Within PET-OMat-S (machine-learned potential), Hg2Ge2N3As in C2 is found to have a polycrystalline shear modulus in the Voigt-Reuss-Hill approximation of 29.87 GPa, an aggregate Young's modulus Y (VRH) of 74.89 GPa, a Poisson's ratio (Hill) of 0.253, a polycrystalline longitudinal elastic wave velocity vl of 3.370 km s⁻¹, a transverse elastic wave velocity in the polycrystal of 1.937 km s⁻¹ and a Debye temperature from elastic constants of 247.7 K.

Within HSE12, V2Al3 in C2/m is found to have an atomic volume of 14.2 Å3/atom.

SnS2 (tin(IV) sulfide) in Fd-3m ([001], [110] shear strain component = +5.4%) was studied in r2SCAN+D3(BJ), where its lowest Γ-point phonon frequency excluding acoustic modes (imaginary reported as negative) equals 60.12 cm-1, its ⟨ε∞⟩ equals 6.486 and its directionally averaged long-wavelength refractive index equals 2.547. Measurements on unstrained SnS2 (P-3m1) find an electronic permittivity of 5.7 (along c, infrared reflectivity) and a refractive index of 2.85 (in the basal plane).

SrAl2Te4 in P4/nbm (-2% biaxial strain in the (110) plane) was studied in PET-OMAD-S (machine-learned potential), where its strain energy per atom equals 5.243 meV/atom and its average of the two in-plane principal stresses (tension taken as positive) equals -1.365 GPa.

La3FeSb in P4mm was studied in r2SCAN meta-GGA, where its lowest Γ-point phonon frequency excluding acoustic modes (imaginary reported as negative) equals 51.81 cm-1.

ScAlWO6 in P-31c was studied in r2SCAN meta-GGA, where its E_f equals -3.00 eV atom⁻¹.

Ba3B2Ti3O12 in P-62m was studied in WC (remark: doubtful: it includes the strain energy of another functional's geometry), where its E_f equals -3.01 eV atom⁻¹.

LaGa3Al in I4mm was studied in OFR2, where its E_f equals -0.51 eV atom⁻¹.

SnSiSe3 in R-3 was studied in r2SCAN meta-GGA (remark: doubtful: it relaxed to a cell whose proportions differ from the given one's by over 8%), where its Debye temperature from elastic constants equals 177.3 K.

CoRh2Ir in I-4m2 was studied in DFT-LDA, where its total magnetic moment per atom equals 0.46 μB/atom.

Within HSE06 hybrid DFT, Ba2SrAl2As4 in C2/m (fixed Ba2CaAl2As4 cell) is found to have a theoretical smallest valence-to-conduction band gap at the same k-point of 0.803 eV.

Zn2SnGeN4 in I-4 (under uniaxial strain of +1% in the [001] direction) was studied in PBEsol0+SOC, where its theoretical smallest valence-to-conduction band gap at the same k-point equals 2.593 eV.

Within DFT-LDA, Hf6CNO in P312 (-4.5% uniaxial strain along [1-100]) is found to have a mean density of states in a window of roughly ±0.2 eV centred on EF of 0.701 states/eV per atom.

Ta2TiSiC4 in P3m1 was studied in DFT (PBEsol), where its atomic volume equals 12.7 Å3/atom.

SnSiO4 in I-4 (at 2.5 GPa) was studied in r2SCAN meta-GGA, where its cell parameter a equals 4.975 Å, its c-axis lattice parameter equals 7.728 Å, its calculated density equals 3.660 g/cc, its avg. NN distance rNN equals 1.675 Å, its shortest Sn–X distance (X in the first shell) equals 1.936 Å and its maximum distance from Sn to its first-shell neighbors equals 1.936 Å.

TiNb2Mo3 in Cmm2 (ε_biax = +3.6% in the (100) plane) was studied in r2SCAN meta-GGA, where its maximum distance from Mo to its first-shell neighbors equals 3.317 Å and its relative change in the (100) interplanar spacing equals -2.736 %.